First-principles data

Calculations on AuCu<sub>7</sub>In<sub>4</sub> in P-3m1, #164 with SCAN (remark: doubtful: it includes the strain energy of another functional's geometry) yield a heat of formation of 0.00 eV per atom.
Calculations on ordered Hf<sub>0.75</sub>Zr<sub>0.25</sub>S<sub>2</sub> in Pmm2, #25 with PBEsol yield a heat of formation of -1.38 eV per atom.
With PBE, we obtain for ordered SnZr<sub>0.5</sub>Ti<sub>0.5</sub>O<sub>3</sub> in P4mm, #99 (remark: doubtful: it includes the strain energy of another functional's geometry) a heat of formation of -2.36 eV per atom.
With PBEsol, we obtain for ZrPt<sub>3</sub>Si<sub>3</sub>Ge in Pm, #6 a heat of formation of -0.61 eV per atom.
Calculations on ordered Ta<sub>0.5</sub>Nb<sub>0.5</sub>SSe in P3m1, #156 with PBE+D3(BJ) yield a heat of formation of -1.01 eV per atom.
Calculations on AlGa3Sb3As in Cm with MACE-MPA-0 (machine-learned potential) yield a heat of formation of -0.20 eV per atom.
With r²SCAN+rVV10, we obtain for ordered Sn<sub>0.5</sub>Ge<sub>0.5</sub> in P6<sub>3</sub>/mmc, #194 (remark: doubtful: it includes the strain energy of another functional's geometry) a heat of formation of 0.26 eV per atom.
Calculations on NaScSn2O6 in I-42m with PBEsol (remark: doubtful: it includes the strain energy of another functional's geometry) yield a heat of formation of -2.03 eV per atom.
With PBEsol, we obtain for NiIn<sub>2</sub> in P-3m1, #164 a heat of formation of 0.06 eV per atom.
With PET-OMAD-S (machine-learned potential), we obtain for delta-molybdenum mononitride in P6<sub>3</sub>mc, #186 (remark: doubtful: it includes the strain energy of another functional's geometry) a heat of formation of -0.63 eV per atom. Experimentally, MoN (phase not stated) has a formation enthalpy of -70 kJ/mol.
With r²SCAN, we obtain for SrMg2PAs in P4mm a heat of formation of -1.02 eV per atom.
With AM05, we obtain for cuprous fluoride in I4/mmm, #139 (remark: doubtful: it includes the strain energy of another functional's geometry) a heat of formation of -0.73 eV per atom.
With PBE+U, we obtain for Sr<sub>3</sub>ZnVO<sub>6</sub> in Cc, #9 a heat of formation of -2.77 eV per atom.
Calculations on ordered In<sub>0.5</sub>Al<sub>0.5</sub>As<sub>0.5</sub>Sb<sub>0.5</sub> in R3m, #160 with PET-OMat-S (machine-learned potential) yield a heat of formation of -0.17 eV per atom.
Calculations on ordered Sr<sub>0.75</sub>Ca<sub>0.25</sub>MnO<sub>3</sub> in C2, #5 with PBE+U yield a heat of formation of -2.46 eV per atom.
With PET-OMat-S+D3(BJ) (machine-learned potential), we obtain for Sr<sub>3</sub>PCl<sub>3</sub> in Pm-3m, #221 a heat of formation of -2.25 eV per atom.
Calculations on Co2Ru2GeSi3 in Pm with SevenNet-l3i5 (machine-learned potential) yield a heat of formation of -0.48 eV per atom.
With revTPSS, we obtain for SnGe<sub>5</sub> in I-4m2, #119 a heat of formation of 0.03 eV per atom.
Calculations on ordered Pt<sub>2</sub>Ge<sub>1.5</sub>Si<sub>1.5</sub> in P-6m2, #187 with LDA (remark: doubtful: it includes the strain energy of another functional's geometry) yield a heat of formation of -0.44 eV per atom.
Calculations on YScN2 in Fd-3m with SCAN (remark: doubtful: it includes the strain energy of another functional's geometry) yield a heat of formation of -2.08 eV per atom.
With r²SCAN, we obtain for CaTiAsBr in Pmm2 (remark: doubtful: it includes the strain energy of another functional's geometry) a heat of formation of -1.07 eV per atom.
Calculations on SnGe<sub>2</sub>Te<sub>3</sub> in Cm, #8 with PBEsol yield a heat of formation of -0.16 eV per atom.
Calculations on ScInO3 in R32 with optB88-vdW (remark: doubtful: it includes the strain energy of another functional's geometry) yield a heat of formation of -2.79 eV per atom.
Calculations on Pd<sub>2</sub>InBi in Pmn2<sub>1</sub>, #31 with LDA (remark: doubtful: it includes the strain energy of another functional's geometry) yield a heat of formation of -0.36 eV per atom.
Calculations on La<sub>3</sub>PbVO<sub>8</sub> in Cmcm, #63 with PBE+U yield a heat of formation of -3.23 eV per atom.
Calculations on MoW3S6Se2 in Cm with rev-vdW-DF2 (remark: doubtful: it includes the strain energy of another functional's geometry) yield a heat of formation of -0.93 eV per atom.
Calculations on PdAg<sub>2</sub>Sn in Fm-3m, #225 with SevenNet-l3i5 (machine-learned potential) yield a heat of formation of -0.08 eV per atom.
Calculations on HfTa<sub>2</sub>NbN<sub>4</sub> in P3m1, #156 (P3m1-type order, 10% pairs of dissimilar atoms) with MACE-MPA-0 (machine-learned potential) yield a heat of formation of -1.27 eV per atom.
With PBEsol, we obtain for Ru<sub>4</sub>PdNi<sub>3</sub>Si<sub>4</sub> in Pm, #6 a heat of formation of -0.50 eV per atom.
Calculations on Ca<sub>3</sub>Hf<sub>3</sub>Al<sub>2</sub>C<sub>2</sub> in P-4m2, #115 with r²SCAN (remark: doubtful: it includes the strain energy of another functional's geometry) yield a heat of formation of -0.21 eV per atom.
Calculations on ScPb<sub>2</sub>TaO<sub>6</sub> in Imm2, #44 (Pmm2-type order, 100% pairs of dissimilar atoms) with PBEsol yield a heat of formation of -2.46 eV per atom.
With PBEsol, we obtain for EuPt3 in Fm-3m a heat of formation of -0.39 eV per atom.